Calculated properties

Q: What does r2SCAN+rVV10 give for monoclinic Lu5Bi3S12 (space group C2)?
A: The mean atomic volume is 25.2 Å3/atom.

Task: estimate the PET-MAD, on structures that it relaxed and DFT didn't result for monoclinic La2TiVO6(111) surface (space group P21/c) (remark: on (111), C next to V, H to La and V).
Answer: CH4 dissociation final-state energy EFS (adjacent fragments, ML potential energies and geometries) 0.27 eV

Task: estimate the DFT (PBEsol) result for rhombohedral Hf12N13 (space group R-3).
Answer: mass per unit volume 13.16 g/cc, ΔE vs. competing phases 1 meV/atom and N(EF) 0.24 per eV per atom

Q: What does DFT (r2SCAN) give for monoclinic W5ReSi12 (space group P2/m)?
A: The shear modulus is 194 GPa and the Young's modulus of elasticity is 457 GPa.

Q: What does r2SCAN+rVV10 give for B2AsP (space group Cmmm)?
A: The net magnetic moment μ is 0.00 μ_B/atom.

Task: estimate the r2SCAN+rVV10 result for cubic Pm2Sn2O7(111) surface (space group Fd-3m).
Answer: γ_surf 1.62 J m⁻²

Q: What does RPBE give for cubic Hf4Pd7Zn4 (space group P-43m) (compare: mixture)?
A: The GGA-RPBE atomic volume is 17.57 Å3/atom and the ΔEf (RPBE) is -0.563 eV per atom.

Q: What does DFT (r2SCAN) give for rhombohedral GeSi (space group R-3m)?
A: The mass per unit volume is 3.90 g/cc, the ΔE vs. competing phases is 13 meV/atom and the E_coh is 4.26 eV per atom.

Task: estimate the hybrid DFT (HSE06) result for monoclinic Si2Se3S (space group C2).
Answer: calculated direct gap Eg^dir 3.48 eV

Task: estimate the DFT (r2SCAN) result for rhombohedral Ba2Mg14Pt8Cu21 (space group R3m).
Answer: mass per unit volume 7.88 g/cc, ΔE vs. competing phases 39 meV/atom, E_coh 3.81 eV per atom and N(EF) 0.27 per eV per atom

Task: estimate the DFT (r2SCAN) result for tetragonal LaYPd2As2O2 (space group P4mm).
Answer: mass per unit volume 7.29 g/cc, ΔE vs. competing phases 67 meV/atom, E_coh 5.48 eV per atom and N(EF) 0.37 per eV per atom

Q: What does hybrid DFT (HSE06) give for monoclinic Bi3Mn2SbS8 (space group Cm)?
A: The calculated direct gap Eg^dir is 1.94 eV.

Q: What does DFT (r2SCAN) give for monoclinic ScV3O9 (space group C2/c)?
A: The self-trapped hole level depth is 1.48 eV and the self-trapping energy of the hole polaron is 0.60 eV.

Task: estimate the DFT (r2SCAN) result for tetragonal Sc2Ti2O5Se2 (space group I4/mmm).
Answer: mean atomic volume 15.5 Å3/atom

Q: What does r2SCAN+U give for orthorhombic Fe2VO4(AsO4) (space group Amm2)?
A: The net magnetic moment μ is 0.00 μ_B/atom.

Q: What does an optimally tuned hybrid (PBE-based, with a spin-orbit correction) give for monoclinic K2VSbSe2S3 (space group P21/m)?
A: The calculated lowest direct band gap minus fundamental band gap from the optimally tuned hybrid is 0.00 eV.

Q: What does DFT (r2SCAN) give for monoclinic Ba4O(O2)3 (space group C2/m)?
A: The mass per unit volume is 5.63 g/cc, the ΔE vs. competing phases is 7 meV/atom and the E_coh is 4.75 eV per atom.

Q: What does DFT (r2SCAN) give for rhombohedral AgZn3ScO5 (space group R3m) (elements: metals)?
A: The ΔE for the lowest-energy site swap of two unlike atoms is 1.25 eV.

Task: estimate the DFT (r2SCAN) result for hexagonal Zr2In(21-30) surface (space group P63/mmc).
Answer: WF 3.94 eV

Q: What does HSEsol give for tetragonal MgSc2O4 (space group P4122)?
A: The formation energy from the elements is -3.49 eV per atom.

Task: estimate the DFT (r2SCAN) result for a single oxygen impurity atom in rhombohedral YZrN2 (space group R-3m).
Answer: N-site substitutional solution enthalpy of O -6.35 eV, N-site substitutional solution enthalpy of O at solute saturation 0.08 eV and relaxation volume of O on the N site -1.4 Å^3

Task: estimate the r2SCAN+U result for rhombohedral Co3Sb4O6F6 (space group R3).
Answer: mass per unit volume 5.31 g/cc and ΔE vs. competing phases -7 meV/atom

Q: What does hybrid DFT (HSE06) give for rhombohedral Cu3Mg3HgSbO8 (space group R-3m)?
A: The calculated band gap with SOC is 2.62 eV.

Task: estimate the DFT (r2SCAN) result for chalcopyrite-type LiPN2.
Answer: mass per unit volume 2.95 g/cc and E_coh 4.60 eV per atom

Q: What does DFT (r2SCAN) give for orthorhombic SrRhGe3 (space group Cmmm)?
A: The mass per unit volume is 6.41 g/cc, the ΔE vs. competing phases is 88 meV/atom, the E_coh is 4.29 eV per atom and the N(EF) is 0.42 per eV per atom.

Q: What does r2SCAN+rVV10 give for orthorhombic Ca7AgCu6O12Cl4 (space group Amm2)?
A: The maximum local magnetic moment is 0.37 Bohr magnetons, the magnetisation μ0M is 0.00 T and the spin polarization ratio at the Fermi energy (absolute value) is 1 %.

Task: estimate the DFT (r2SCAN) result for tetragonal CsTi4Ru10Al4Sb2 (space group I4/mmm).
Answer: formation energy from the elements -0.64 eV per atom

Task: estimate the DFT (r2SCAN) result for orthorhombic TaNiB (space group Pnma).
Answer: formation energy from the elements -0.67 eV per atom

Task: estimate the DFT (r2SCAN) result for cubic Mo (space group Im-3m).
Answer: shear modulus 127 GPa and Young's modulus of elasticity 330 GPa
As measured, it has a shear modulus of 121 GPa (bcc) and a Young's modulus of 329 GPa (bcc).

Task: estimate the DFT (r2SCAN) result for tetragonal Co2Ru2GaAl3 (space group P4/nmm).
Answer: mean atomic volume 12.4 Å3/atom

Q: What does r2SCAN+rVV10 give for trigonal C17H23(0001) surface (space group P-3)?
A: The VBM depth below vacuum is 3.56 eV.

Q: What does hybrid DFT (HSE06) give for monoclinic Hf3Zr3O10Se2 (space group P21/c)?
A: The calculated E_gap is 1.65 eV.